Calculated properties

An N atom (in C4H13N2Si; bonded to 2 C and Si, and to Hf of the surface; one of 2 alike) of the adsorbed product of the step SiH(NMe2)3 → SiH(NMe2)2* + NMe2* on bare monoclinic HfO2(-111) (coverage 0.76 per nm²) was studied in PBEsol ΔSCF on r²SCAN+rVV10 geometries (remark: its lab check passed, but had no case like this; the product may have lower forms), where its BE(N 1s) relative to E_vac of the surface prior to adsorption (single-line experimental calibration) equals 405.05 eV.

polar orthorhombic HfO2 (space group Pca2_1) with 6.25% of the cations replaced by La and 6.25% by V (fully relaxed (zero stress), one Hf28La2V2O64 SQS realization, single ferroelectric domain, Voigt axes 1 ∥ long lattice vector and 3 ∥ P counted from fluorite) was studied in HSE (remark: not checked against measurements; uncertain, as one strain is very soft), where its piezoelectric strain coefficient d31 equals -6.4 pm/V, its piezoelectric strain coefficient d32 equals -1.7 pm/V, its piezoelectric strain coefficient d15 equals 15.2 pm/V and its piezoelectric strain coefficient d24 equals 11.9 pm/V.

Within PBEsol ΔSCF on r²SCAN+rVV10 geometries, an F atom (bonded to Ta, and to Al of the surface) of intact adsorbed TaF5 on bare RuAl(110) (coverage 1.00 per nm²) (remark: not checked against measurements) is found to have a ΔEB(F 1s) + Φ(adsorbate-free surface), relative to the average over 5 F bonded to Ta in gaseous TaF5 of -3.55 eV.

Within r²SCAN, an O atom (bonded to 4 In; 3.61 Å from the defect) at an O vacancy holding one H (charge +1; as H on metal; the missing O was bonded to 3 In; nearest metals In at 2.1 Å, In at 2.3 Å, In at 2.5 Å, In at 3.1 Å and In at 3.2 Å) in amorphous InGaZnO_x (In/Ga/Zn molar ratio 4/1/1) (remark: such values missed their lab check; a learned potential made the glass) is found to have a C_Q (e²qQ/h) of ¹⁷O of -2.36 MHz and a quadrupole asymmetry parameter η of 0.77.

the reaction Cu(Me-amd)* → Cu* + Me-amd* on Al-terminated θ-CuAl2(001) precovered with 15.7 Al per nm² (1.46 nm² cell, Me-amd: N,N'-dimethylacetamidinate) was studied in RPBE//rev-vdW-DF2, where its TS energy vs. gas-phase reactant equals -3.15 eV.

Within LC-ωPBE-D3(BJ)/SMD//B3LYP-D4, the aqueous cleavage of the Ti-N bond of Ti(OH)3-NHTi(OH)3 (a cluster model of the oxidised surface of a nitride of Ti) by HO2⁻ (keeping its O-O bond) (3 further explicit waters, etchant at 1 mol/L, an alternative to the lowest path found, a path on which the metal first binds the new group) (remark: this method missed its lab check; the metal has fewer neighbors than in many solids, so may react far more easily than its film; the metal may hold too few waters; ωB97M-V's barriers on metals are below measured ones; forms with a further bridge, which can be much lower, were left out) is found to have a Gibbs free energy of activation ΔG‡ at 25 °C for the greatest climb from the reactants or any previously reached minimum of 32.3 kJ/mol.

Within r²SCAN+rVV10, a free-standing (112) slab of tetragonal (P42/nmc) Hf0.5Zr0.5O2 with 8 cation layers (indices in the a, b, c = 3.6, 3.6, 5.2 Å setting, Hf/Zr alternating plane by plane, after adsorption of 5 H2O per side per 37 Å² cell) (remark: not checked against measurements; it may have no barrier to the lower form; some molecules are loosely bound and turn easily; sensitive to the arrangement of H; only metastable) is found to have a Δd_7,8/d_bulk (cation layers counted from the higher-vacuum-level face) of -1.6 %.

Within LAK on r²SCAN geometries, InAlP2 (space group P-4m2) with 12.5% of the Al atoms replaced by Cd (1.4×10²¹ cm⁻³) (ordered alloy, periodically repeated neutral dopants, lattice constants fixed at the undoped r2SCAN values, no SOC) (remark: not checked against measurements; the band is ill-defined at some k-points; the mass is rough, as the band is strongly mixed) is found to have a Fermi-surface band velocity as a fraction of the undoped band's, corrected for folding by the dopant superlattice of 1.02.

the gas-phase ligand exchange RuO(CH3)2F2 + Al(CH3)3 → RuO(CH3)3F + Al(CH3)2F was studied in ωB97X-D3(BJ), where its Ru-C bond length in the first product (bond formed by the reaction) equals 2.06 Å, its first-product Mayer bond order for the newly created Ru–C bond equals 0.98, its Hirshfeld charge of Ru in the first product equals 0.71 e, its distance between the newly bonded Al and F atoms in the second product equals 1.67 Å, its Mayer bond order of the new Al-F bond in the second product equals 1.06 and its partial atomic charge of aluminum in the second product (Hirshfeld method) equals 0.65 e.

calcium and tantalum co-doped Hf0.5Zr0.5O2, monoclinic P21/c polymorph, 3.12% and 6.25% of cation sites respectively (zero pressure, one Zr15Hf14Ta2CaO64 SQS) was studied in r²SCAN+rVV10 (remark: not checked against measurements), where its energy relative to the polar orthorhombic Pca2_1 phase equals -36.6 meV per formula unit.

Within r²SCAN ΔSCF on r²SCAN+rVV10 geometries, an F atom (in F3S; bonded to S; one of 3 alike) of reacted SF4 (split into F3S (on Ru) and F (on Ru)) on Ru(0001), with a quarter layer of O in hcp hollows (2×2) (coverage 0.99 per nm²) (remark: not checked against measurements; other products may be lower) is found to have a ΔEB(F 1s) + Φ(adsorbate-free surface), relative to the average over 4 F bonded to S in gaseous SF4 of -2.64 eV, an initial-state part of the F 1s shift (relative to F bonded to S in gaseous SF4, a mean over 4 such atoms, after adding the adsorbate-free surface's work function) of 0.52 eV and a final-state (screening) part of the F 1s shift (relative to F bonded to S in gaseous SF4, a mean over 4 such atoms, after adding the adsorbate-free surface's work function) of -3.16 eV.

Within PBEsol on HSE06 geometries, the complex formed by a silicon substitutional and a nitrogen substitutional (Si_Ge–N_Ge) in diamond-cubic Ge (Fd-3m, no. 227) (at the measured lattice, charge 0, spin 1/2, about Cs symmetry, nucleus: Ge with 4 Ge at 2.45 Å, 4.0 Å from the atom with the most spin) (remark: the isotropic part lacks core polarization) is found to have a ⁷³Ge isotropic HF parameter a of -13.2 MHz and a b(⁷³Ge) (hyperfine tensor with A∥ = a + 2b) of -1.68 MHz.

the insertion channel of the gas-phase GeH2 + SiH(CH3)3 reaction leading to CH3Si(CH3)2GeH3 was studied in r²SCAN-D4//ωB97X-D3(BJ) (remark: the same calculation in ωB97M-V missed its lab check on activation energies; a lower saddle may exist), where its activation enthalpy at 298 K relative to the separated reactants on the singlet surface equals -59.7 kJ/mol.

Within r²SCAN+rVV10, the etch step SF4(g) → F (on 1 Mg) + SF3 (on 2 Mg and 1 O), with the surface's Mg-O parted (SF4 breaking its S-F bond) on clean MgO(100) surface (1.41 nm² supercell) is found to have a change in zero-point energy from the separated reactants to the product of 0.02 eV.

aqueous-phase scission of the tin–oxygen bond in Sn(OH)-OSnOH (a molecular model for SnO) by HF (explicit solvation by 3 further H2O, 1 mol dm⁻³ etchant, mechanism in which the metal first coordinates the new ligand) was studied in LC-ωPBE-D3(BJ)/SMD//B3LYP-D4 (remark: this method missed its lab check; includes the metal's uptake of water; the metal may hold too few waters; forms with a further bridge, which can be much lower, were left out), where its ΔGRC relative to isolated reactants (T = 25 °C) equals -92.7 kJ/mol, its Gibbs energy of activation Δ‡G for TS1 measured from the isolated reactants (formation of the Sn-F bond, 25 °C) equals -78.5 kJ/mol, its Gibbs free energy of the intermediate (bond intact, new non-water ligand on the metal) relative to the separated reactants at 25 °C equals -115.9 kJ/mol and its ΔG(separated reactants → product complex) at 25 °C equals -86.6 kJ/mol.

The 12 Ga atoms in amorphous InGaZnO_x (In/Ga/Zn molar ratio 2/1/3) (undefected host, quenched structure no. 4) was studied in r²SCAN (remark: such values missed their lab check; a learned potential made the glass), where its average magnitude of the ⁷¹Ga quadrupole coupling constant C_Q over all Ga atoms equals 14.9 MHz and its ⁷¹Ga QCC C_Q (mean magnitude over the 10 atoms with oxygen coordination number 4) equals 14.6 MHz.

Within r²SCAN+rVV10 on rev-vdW-DF2 geometries, an ordered monolayer of the phosphonic acid C12H27O3P (R-PO(OH)2 → RPO3H* + ½ H2, R = dodecyl) on (110) face of bare tantalum (remark: not checked against measurements; a small difference, which magnifies errors) is found to have a reaction energy per additional molecule as coverage goes from 3.72 to 4.35 nm⁻² (negative if favourable) of -3.3 eV and a reaction energy per additional molecule as coverage goes from 4.35 to 5.21 nm⁻² (negative if favourable) of -4.3 eV.

Within binary-encounter-Bethe (BEB) theory on Hartree-Fock orbitals with an ωB97M-V threshold, gaseous CoCp (name: (cyclopentadienyl)cobalt) (remark: not checked against measurements) is found to have a total cross section for ionization by electron impact at 10 eV of 1.09 Å² and a total cross section for ionization by electron impact at 12 eV of 1.94 Å².

Within HSE06 on r²SCAN geometries, the F-43m phase of AlP with C-for-P substitution at 6.25% of the P positions (doping level 1.5×10²¹ cm⁻³) (periodically repeated neutral dopants, lattice constants fixed at the undoped r2SCAN values, no SOC) (remark: this method missed its lab check) is found to have a calculated Δ(EC − EV) on doping for the host-like band edges of -0.058 eV.

Within ωB97X-D3(BJ), the gas-phase protolysis Pt(MeCp)(CH3)3 + PH3 → Pt(CH3)3(PH2) + MeCpH (MeCpH: 1-methylcyclopentadiene) (remark: a species has a lower, rearranged form) is found to have a 298 K reaction entropy at 1 bar of 43.9 J/(mol K) and a change in zero-point energy on reaction of 1.8 kJ/mol.

the Ge-O bond cleavage of the Ge silicate cluster model GeF3-OSi(OH)3 by acid hydrolysis with H3O⁺ in water (associative pathway, 3 additional explicit waters, etchant concentration 1 mol/L) was studied in ωB97M-V/SMD//B3LYP-D4 (remark: this method missed its lab check), where its ΔG_TS4 relative to infinitely separated reactants (Ge-O broken, 2 H transferred), 25 °C equals 27.5 kJ/mol and its ΔG(separated reactants → product complex) at 25 °C equals -6.1 kJ/mol.

Within HSE, near-interface Ga vacancy in a pseudomorphic Al0.25Ga0.75N/GaN(0001) heterostructure (4.2 Å inside GaN from its N-polar (000-1) interface with Al0.25Ga0.75N (interface 2), bonded to 4 N) (remark: one site in one model) is found to have a total spin magnetization in charge state -2 of 1 Bohr magnetons, a shortest N···N separation across the vacancy, charge state -2 of 3.47 Å and a Hirshfeld spin population of the most spin-polarized atom, N, charge state -2 of 0.74 Bohr magnetons.

The band of the rock of CH3 bonded to Si (mixed with the Si-C stretch of CH3 bonded to Si; antisymmetric Si-C stretch of CH3 bonded to Si; the 4th highest in wavenumber of 4 such; 2 modes per cell) at the reacting site after the step SiMe3Cl → SiMe3* + Cl* on adsorbate-free (0001) surface of the α polymorph of Al2O3 (1.4 nm² supercell) was studied in GGA-PBEsol (remark: not checked against measurements; other bonds also changed, which the equation doesn't show; the product may have lower forms), where its per-cell infrared absorption intensity for light polarized normal to the surface equals 2.4 km/mol.

Within HSE06 on r²SCAN geometries, an O atom (neighbours In at 2.13 Å (which has 6 O), In at 2.17 Å (5 O), In at 2.19 Å (5 O), In at 2.27 Å (6 O); 3.29 Å from the defect) at an O vacancy with one H 3.2 Å away (charge 0; as H on metal; the missing O was bonded to 4 In; the metals nearest to the vacant site are In at 1.9 Å, In at 2.0 Å, In at 2.4 Å, In at 3.8 Å and In at 3.8 Å) in a-In-Ga-O (cation ratio In:Ga = 3:1) (remark: not checked against measurements; a learned potential made the glass; it may ionize in a larger cell; this form is never the stable one in HSE06) is found to have an A_iso(¹⁷O) of -55.1 MHz, a ¹⁷O hyperfine tensor eigenvalue closest to zero of -47.7 MHz, a ¹⁷O HFC tensor principal value of intermediate magnitude of -47.9 MHz and a principal ¹⁷O hyperfine coupling constant of largest magnitude of -69.8 MHz.